rev-vdW-DF2 run on pristine Ag(111), ordered monolayer of the phosphonic acid C12H24F3O3P (R-PO(OH)2 → RPO3H* + ½ H2, R = 12,12,12-trifluorododecyl), 1-molecule cell, 3.47 molecules/nm² finished: number of gauche bonds in the tails = 0 per cell, mean number of bonds to the surface = 3 per molecule, mean bond length from the molecule's O to the surface's Ag = 2.38 Å
rev-vdW-DF2 run on TiO2 (anatase, (101) surface, no adsorbates), ordered monolayer of the phosphonic acid C11H23O3P (R-PO(OH)2 → RPO3H* + H*, R = undec-10-enyl, H* on a surface anion), 2-molecule cell, 3.45 molecules/nm² finished: number of gauche bonds in the tails = 0 per cell, mean number of bonds to the surface = 1.5 per molecule, mean bond length from the molecule's O to the surface's Ti = 2.00 Å